Formula, System, Method, "Change in the cell's outward dipole (after the step, with any gaseous product gone, from the surface before the step) [e Å]"
"Ge(100)-(2×1), with one H on each dimer atom", "etch step (*Ge)2(*GeH)Ge(OH) + H2O(g) + H2O(g) → (*Ge)2Ge(OH)2 + *GeH2 + H2O(g) (H2O breaking the Ge-Ge dimer bond, with a second H2O as the proton's relay), 1.28 nm² cell", r2SCAN+rVV10, -0.04